First-principles data

r2SCAN run on tetragonal TiAlN₂ (space group I4₁/amd), C in an interstitial position (Cᵢ), another low site, C takes a site of N and pushes that atom out, C next to 3 Al and 3 Ti, host N displaced off the lattice sites, 0.04 Å from the nearest ideal N site finished: lowest of the three local vibrational mode energies of C (host atoms fixed) = 80 meV, ħω_2 of C in the frozen host (ω_1 ≤ ω_2 ≤ ω_3) = 84 meV, energy of the highest of the three local vibrational modes of C in a frozen host lattice = 89 meV
r2SCAN on HSE06 geometries run on GaAs, O-Te pair (O_{As}–Te_{As}), charge +1, spin 1/2, about C1 symmetry, nucleus: Ga with 1 O at 1.97 Å, 2 As at 2.44 to 2.48 Å and 1 Te at 2.74 Å, 3.84 Å from the atom with the most spin (remark: this charge is never the stable one; the isotropic part lacks core polarization; in a test radical the isotropic part was over 25% off the all-electron value) finished: Fermi contact term for ⁶⁹Ga = 145 MHz, ⁶⁹Ga anisotropic hyperfine parameter b (A∥ = a + 2b) = 3.37 MHz
PBE0-D3(BJ)//ωB97X-D3(BJ) run on gaseous Fe(acac), name: (acetylacetonato)iron (remark: a ground state's spin is unsure) finished: EA_ad = 0.49 eV
r2SCAN run on amorphous indium gallium zinc oxide with an atomic ratio of In:Ga:Zn = 3:2:1, Ga atom (bonded to 4 O; 3.49 Å from the defect) at an O vacancy (charge +2; the missing O was bonded to 1 In, 1 Ga and 1 Zn; nearest metals Ga at 2.2 Å, In at 2.5 Å, Zn at 2.6 Å, In at 3.1 Å and Ga at 3.5 Å) (remark: such values missed their lab check; a learned potential made the glass) finished: ⁷¹Ga quadrupolar coupling constant C_Q = -23.6 MHz, quadrupolar asymmetry parameter η_Q = 0.18
rev-vdW-DF2 run on AlN(10-10), with one OH on each top Al and one H on each top N, band of the rock of CH3 bonded to Si (mixed with the antisymmetric Si-C stretch of CH3 bonded to Si; the lower in wavenumber of 2 such; 2 modes per cell) at the reacting site after the step O-H* + SiMe3(NMe2) → O-SiMe3* + HNMe2, 0.9 nm² cell (remark: not checked against measurements; the product may have lower forms) finished: surface-normal component of the infrared intensity per cell = 1.1 km/mol
ωB97X-D3(BJ) run on the transition state of the gas-phase protolysis Ta(CH3)3Cl2 + N2H4 → Ta(NH2NH)(CH3)3Cl + HCl, singlet path, step 2 of 2 finished: tantalum–chlorine distance for the bond that the reaction cleaves = 4.11 angstrom, Mayer bond order of the Ta–Cl bond broken in the reaction = 0.05, hydrogen–nitrogen distance for the bond that the reaction cleaves = 1.37 angstrom, Mayer bond order of the H–N bond broken in the reaction = 0.32, tantalum–nitrogen distance for the bond that the reaction forms = 2.10 angstrom, bond order (Mayer) of the Ta–N bond formed on going from reactants to products = 1.21
r2SCAN+rVV10 run on C(100)-(2×1):F diamond, singly F-terminated dimer atoms, etch step (*C)2(*CF)CF + H(g) → (*C)(*CF)CHF + *C• (H• breaking the C-C back bond), 1.01 nm² cell finished: length of the C–H bond formed in the reaction, in the product geometry = 1.08 angstrom
HISS run on rutile GeO2 (space group P42/mnm), Ir on Ge's site, net spin 1 μB at charge 0 and 0 μB at charge -1 (remark: this method missed its lab check) finished: (0/-1) charge transition level above the VBM = 3.30 eV, (0/-1) charge transition level below the CBM = 1.74 eV